DFT results

Compound & Space group & Case & Theory & Remark & Result & experiment \\
\hline
YWO4(010) & No. 65 & t_film = 10.3 Å & DFT-LDA & - & density of states within about 0.2 eV of the Fermi level 0.504 states/eV per atom & - \\
CaF2-type cobalt disilicide & - & - & GGA-PBEsol & - & density of states within about 0.4 eV of the Fermi level 0.324 states/eV per atom; shear modulus (Hill average) 81.78 GPa; Young's modulus (Hill average) 215.3 GPa; elastic constant C11 274.1 GPa; elastic constant C12 156.6 GPa; elastic constant C44 102.0 GPa & Young's modulus = 160 GPa, C11 = 225 GPa (single crystal, 298 K, ultrasonic), C12 = 138 GPa (single crystal, 298 K, ultrasonic), C44 = 84 GPa (single crystal, 298 K, ultrasonic) \\
In5As2Sb3 & No. 12 & neutral vacant antimony site (VSb) (site 1 of 2), 30-atom cell, μi = μi(pure element) & DFT-LDA & doubtful: it includes the strain energy of another functional's geometry & formation energy 0.49 eV & - \\
HfFe4Pd & No. 216 & neutral vacant hafnium site (VHf), 24-atom supercell & GGA-PBEsol & - & density of states within about 0.4 eV of the Fermi level 1.044 states/eV per atom; spin polarisation near the Fermi level -19.21 %; net spin moment of the cell 32.66 μB; largest spin moment on one atom 2.063 μB & - \\
Y2AuCuSi2 & No. 187 & neutral vacant silicon site (VSi) (next to 3 Au), 24-atom cell, μi = μi(pure element) & HSE & doubtful: it includes the strain energy of another functional's geometry & formation energy 1.99 eV & - \\
Cs2AuCuSe2 & C2/m & (010) surface, 5.4 Å film & r²SCAN & - & calculated smallest direct gap 1.577 eV & - \\
TiNb2C(10-10) & No. 194 & t_film = 10.6 Å & HSE & doubtful: it includes the strain energy of another functional's geometry & surface energy 2.72 J/m2 & - \\
Pb8S5Se3 & No. 25 & neutral vacant selenium site (VSe) (site 1 of 3), 32-atom supercell & r²SCAN & - & mean outward shift of the defect site's first shell of neighbours -0.112 Å; largest shift of a host atom 0.124 Å & - \\